{"compound": "beta-trisilicon tetranitride", "system": "Pt at an interstitial site (Ptᵢ), charge -1, spin 1/2, about C3h symmetry, nucleus: N with 3 Si at 1.72 to 1.76 Å, 2.93 Å from the atom with the most spin, mean of 6 alike", "method": "PBEsol on HSE06 geometries", "remark": "this charge is never the stable one", "isotropic hyperfine parameter A_iso of ¹⁴N [MHz]": 4.95, "¹⁴N anisotropic hyperfine constant b (A∥ = a + 2b) [MHz]": 1.50, "e²Qq/h (¹⁴N) [MHz]": -2.10, "spin-up minus spin-down electron count in the atom's Voronoi cell [electrons]": 0.033}